Computed values

Crystal	Space group	Theory	Energy offset between the first and second valence bands [eV]
AgAl$_{2}$OCl$_{5}$	Pbca	DFT (r2SCAN)	0.00
SrCo4In2Ge4	I-42m	DFT (r2SCAN)	0.00